DFT results

HISS predicts that a carbon substitutional on oxygen (CO) in α-quartz SiO2 in No. 154 (spin magnetic moments of 1 and 2 μB in charge states +1 and 0, respectively, metastable in charge state 0) (remark: one charge is never the lowest (negative U)) has a mass-weighted displacement ΔQ between charge states +1 and 0 of 11.56 amu^½ Å and a largest atomic displacement between the +1 and 0 charge states of 0.85 Å.
harmonic transition-state theory on rev-vdW-DF2 predicts that SiHCl3* → SiCl3* + H* on the Si-terminated tetragonal WSi2(112) surface (remark: this method missed its lab check on barriers) has a base-10 logarithm of the forward reaction rate constant in s⁻¹ at 200 °C of 7.7, a base-10 logarithm of the forward reaction rate constant in s⁻¹ at 300 °C of 8.4, a base-10 logarithm of the forward reaction rate constant in s⁻¹ at 400 °C of 8.9, a log₁₀(k_−1/s⁻¹), reverse step, per site with θ = 1 for each reacting adsorbate, T = 300 °C of -2.6 and a base-10 logarithm of the reactive sticking coefficient at 300 °C of -4.4.
HSE06 on r2SCAN geometries gives a single interstitial Al atom in a-AlN (charge 0 e, most stable site in each amorphous cell, cell-averaged) (remark: not checked against measurements; a learned potential made the glass; charge or spin leaves the guest in some cells; an electronic state is unsure) an incorporation energy relative to an isolated Al atom of -2.51 eV.
r2SCAN ΔSCF on r2SCAN+rVV10 geometries predicts that a surface O atom (bonded to Si, and to Hf of the adsorbate; accepting an H bond from N; level with the adsorbate-free surface's top heavy atom) beside intact adsorbed HfCl4 on (0001) surface of β-Si3N4 with OH and NH coverages of 6.0 and 6.0 nm⁻² (θ = 0.67 nm⁻²) (remark: its lab check passed, but had no case like this; the surface is metastable, as it has a lower form; a bond of the surface opens) has an O 1s core-level binding energy (CLBE, from the surface's pre-adsorption vacuum level, aligned to one measured peak) of 537.00 eV.
PBE0-D3(BJ)//ωB97X-D3(BJ) predicts that the gas-phase ion-pair formation e⁻ + Ta(NEt)H3 → TaH3⁻ + NEt⁺ (rearranged) + e⁻ (remark: not checked against measurements) has a thermodynamic threshold (T = 0 K) of 12.36 eV.
r2SCAN meta-GGA gives F on O's site in amorphous In-Zn oxide (In:Zn = 1:1) (at an O site originally bonded to Zn at 1.95 Å, In at 2.07 Å, Zn at 2.08 Å, In at 2.14 Å) (remark: a learned potential made the glass; not checked against measurements; one site in one model; in a larger cell the conduction band may take its electrons; the ion has left its site, so it's more like an interstitial near a neutral vacancy) an Ec − ε(+/−) of -1.56 eV.
RPBE on r2SCAN+rVV10 geometries gives the Ru/o-Hf0.5Zr0.5O2/Ru stack in short circuit ((111)-oriented Pca2_1 film, (0001)-oriented metal) (6 cation planes thick, ordered alloy, hcp Ru strained to fit the film, abrupt single-domain model, polarization counted from cubic fluorite, with 1/4 O removed for each outermost cation at its top interface) (remark: not checked against measurements) an up-minus-down polarization difference in n-type SBH, averaged over both electrodes of -0.01 eV and an energy per unit area for upward polarization relative to downward of 0.06 J m-2.
HSE06 hybrid DFT gives a cerium substitutional on zinc (CeZn) in GaInZnO4 in No. 160 (remark: less sure for a partly filled d or f shell; the host's gap may be too narrow; not checked against measurements) an ε(2+/+) − Ev of 2.21 eV and an Ec − ε(2+/+) of 0.83 eV.
B2GP-PLYP-D3(BJ)//ωB97X-D3(BJ) gives the appearance of H⁺ from gaseous RuH2(PF3)4 under electron impact (co-products: RuH(PF3)4 + 2 e⁻) (remark: not checked against measurements) a thermodynamic threshold (T = 0 K) of 16.68 eV.
r2SCAN+rVV10 predicts that the Co/o-Hf0.5Zr0.5O2/Co stack in short circuit ((111)-oriented Pca2_1 film, (0001)-oriented metal) (6 cation planes thick, ordered alloy, hcp Co strained to fit the film, abrupt single-domain model, polarization counted from cubic fluorite, at the interface that the polarization points away from) (remark: not checked against measurements) has an areal density of O(film)–Co(electrode) contacts of 13.3 per nm², a shortest contact distance between film O and electrode Co atoms of 1.98 Å, a mean interfacial bond length between film O and electrode Co of 2.08 Å, an areal density of Zr(film)–Co(electrode) contacts of 17.7 per nm², a shortest contact distance between film Zr and electrode Co atoms of 2.89 Å and a mean interfacial bond length between film Zr and electrode Co of 3.19 Å.
r2SCAN on HSE06 geometries predicts that Zn on In's site in bixbyite In2O3 in Ia-3 (charge 0, spin 1/2, on the In site with 6 O at a mean 2.19 Å, about C2 symmetry, nucleus: In with 6 O at 2.12 to 2.24 Å, 2.24 Å from the atom with the most spin, mean of 2 alike) (remark: a lower, rearranged state exists; the isotropic part lacks core polarization) has a ¹¹⁵In isotropic hyperfine constant of -67.9 MHz and an axial hyperfine parameter b for indium-115 (with A∥ = a + 2b) of -0.65 MHz.
GGA-PBEsol gives an (100)-oriented 180° domain boundary in polar orthorhombic ZrO2, space group Pca2_1 (tetragonal mode keeps its sign, polar-layer registry shifted by half a unit cell, lattice strain of 0% in a and +1.5% in b, normal to the polar direction) (remark: not checked against measurements; the wall didn't survive in r2SCAN+rVV10) an EDW of 326.1 mJ/m² and a barrier for rigid one-step wall motion, O staying in its cation tetrahedron of 8.7 mJ/m².
r2SCAN+rVV10 predicts that t-phase ZrO2 (P42/nmc) with 6.25% Sr (cation-site basis) and 3.12% compensating O vacancies (O-site basis) (polar-phase (111) in-plane lattice, ε∥ = +2%, this phase in its lowest-energy epitaxial orientation, single quasirandom Zr30Sr2O62 supercell) (remark: the tetragonal cell is distorted, and is tetragonal only on average) has a cell volume per cation of 34.73 Å^3 and an average in-plane normal stress, (σ1 + σ2)/2, tension positive of 3.9 GPa.
transition-state theory on r2SCAN-D4//PBE0-D3(BJ) predicts that the gas-phase reaction Ti(OEt)4 + H2S → Ti(OEt)3(SH) + EtOH (remark: not checked against measurements; the saddle lies below the separated products; the barrier from the reactants' complex may be much higher) has a log10 of the effective first-order rate constant in s⁻¹ for 100 Pa of coreactant at 200 °C of -0.1, a log10 of the effective first-order rate constant in s⁻¹ for 100 Pa of coreactant at 300 °C of 0.2 and a log10 of the effective first-order rate constant in s⁻¹ for 100 Pa of coreactant at 400 °C of 0.4.
scalar-relativistic PBE0 predicts that an isolated pair of neutral Cr and As atoms (lowest electronic state found, classical scattering by the repulsive part of the potential, by centre-of-mass energy) (remark: not checked against measurements) has a momentum transfer cross-section σmt at a collision energy of 100 eV of 3.76 Å², a momentum transfer cross-section σmt at a collision energy of 300 eV of 2.30 Å², a momentum transfer cross-section σmt at a collision energy of 1000 eV of 1.17 Å² and a momentum transfer cross-section σmt at a collision energy of 3000 eV of 0.590 Å².
LC-ωPBE-D3(BJ)/SMD//B3LYP-D4 with no outer waters and a literature proton hydration energy predicts that the aqueous half-reaction [MoO2(H2O)4]²⁺ + e⁻ ⇌ [MoO(OH)2(H2O)3]⁺ (remark: the same calculation in ωB97M-V/SMD missed its lab check; the method's mean absolute error on like measurements is 0.44 V) has a standard reduction potential E° versus the standard hydrogen electrode of 1.11 V.
r2SCAN meta-GGA predicts that a Ga atom (bonded to 5 O; 2.56 Å from the defect) at interstitial H (charge -1; as H on metal; nearest metals Zn at 1.6 Å, Ga at 2.6 Å, Ga at 2.7 Å, Ga at 3.1 Å and Ga at 3.1 Å) in a-InGaZnO (In:Ga:Zn = 2:3:1) (remark: such values missed their lab check; a learned potential made the glass; usually not the lowest form at this charge) has a ⁷¹Ga quadrupole coupling C_Q (eQV_zz/h) of -17.4 MHz and an asymmetry parameter of the nuclear quadrupole interaction of 0.13.
rev-vdW-DF2 predicts that Pt in place of one Si atom 5.3 Å below the Si-terminated ZrSi2(021) surface (axes c < a < b) has a vertical position of Pt above the clean surface's outermost atoms of -5.32 Å, an off-centre displacement of the platinum atom of 0.04 Å, a shortest Pt–Si distance of 2.55 Å, a shortest Pt–Zr distance of 2.85 Å, an AIM atomic charge q_Pt of -1.25 e and a Δr_max (host atoms) of 0.10 Å.
B2GP-PLYP-D3(BJ)//ωB97X-D3(BJ) predicts that the gas-phase dissociative ionization e⁻ + GaMe2(SiCl3) → GaMe2 + SiCl3⁺ + 2 e⁻ (remark: not checked against measurements) has a thermodynamic threshold (T = 0 K) of 10.98 eV.
ωB97M-V//ωB97X-D3(BJ) gives the removal of NH2 from gaseous TiCl3(NH2) to leave TiCl3 (remark: not checked against measurements; unsure, as CCSD(T) disagrees) a dissociation energy at 0 K of 3.20 eV.
r2SCAN+rVV10 predicts that Mo_3 on Si(111):CH3, one CH3 per outermost Si atom (lowest-energy 3D or upright configuration) has a shortest Mo-Mo distance in the cluster of 2.10 Å, a minimum distance to surface H atoms of 2.23 Å, a Σq_Bader over the cluster atoms of 0.19 e, a μ_spin(cluster), Hirshfeld of 1.7 μB and an E_adh (vs. isolated cluster at its as-adsorbed geometry, positive if bound) of 0.79 eV.
r2SCAN+rVV10 predicts that polar o-ZrO2 with 3.12% of the cations replaced by Mg and 1.56% of the O sites left vacant as compensation (polar-phase (111) in-plane lattice, ε∥ = -1%, this phase in its lowest-energy epitaxial orientation, single quasirandom Zr31MgO63 supercell) has an average Bader charge per Mg atom of 1.77 e, an average Bader charge per Zr atom of 2.69 e and an average Bader charge per O atom of -1.35 e.
r2SCAN-D4//ωB97X-D3(BJ) predicts that the gas-phase ion-pair formation e⁻ + HfEt(NMe2)3 → Hf(NMe2)3⁺ + C2H5⁻ + e⁻ (remark: not checked against measurements) has a thermodynamic threshold (T = 0 K) of 8.63 eV.
HSE06 on r2SCAN geometries predicts that the coherent twin boundary on (111) in AlAs in F-43m (a rotation twin, with 2×10²⁰ free holes per cm³) (remark: not checked against measurements; the cell has little or no gap) has a fault energy per unit area of 9.6 mJ/m².